According to HISS, an O vacancy with added NH near the interface of amorphous SiO2 on amorphous InGaZnO4 (2.2 Å into the amorphous InGaZnO4 from interface 1) (remark: one site in one model; a lower structure may be missing; the passivant doesn't stay bonded at the defect; includes a wider rearrangement of the stack; an unsure charge correction; not checked against measurements) has a binding energy of NH relative to the free radical (Fermi energy at the centre of the band gap of amorphous InGaZnO4, positive if favourable) of 3.44 eV.